Calculated properties

Within r2SCAN+rVV10 with HSE06 band edges, P-3m1 HfSe2(0001) on a C2/c BiVO4(110) substrate is found to have a valence offset (film less substrate) of 0.653 eV and a conduction offset (film less substrate) of -1.49 eV.
Fm-3m KCl(110) on a Fm-3m CaF2(110) substrate was studied in r2SCAN+rVV10 with HSE06 band edges, where its valence offset (film less substrate) equals 2.18 eV and its conduction offset (film less substrate) equals -0.720 eV.
Pnma La2TiO5(001) on a Fd-3m Si(110) substrate was studied in r2SCAN+rVV10 with HSE06 band edges, where its valence offset (film less substrate) equals -3.36 eV and its conduction offset (film less substrate) equals 0.619 eV.
the HfSi/ZnS(001) interface was studied in DFT-r2SCAN, where its interface energy equals -0.225 J/m².
MgO(110) covered by Pt(001) was studied in r2SCAN+rVV10, where its spacing equals 2.16 Å.
Within r2SCAN+rVV10 with HSE06 band edges, Pa-3 RuSe2(100) on a Fm-3m PbSe(100) substrate is found to have a valence offset (film less substrate) of -0.451 eV and a conduction offset (film less substrate) of 0.464 eV.
double-layer RhBr3 was studied in r2SCAN+rVV10, where its work of separation equals 0.229 J/m², its shear stiffness equals 11.0 GPa/nm and its gap between the layers' outermost nuclei equals 3.22 Å.
Within r2SCAN+rVV10 with HSE06 band edges, Pm-3m NiAl(110) on top of Pca21 HfO2(110) (remark: this method failed a lab check: a barrier's change between two metals on one substrate) is found to have an electron barrier of 2.26 eV and a hole barrier of 3.78 eV.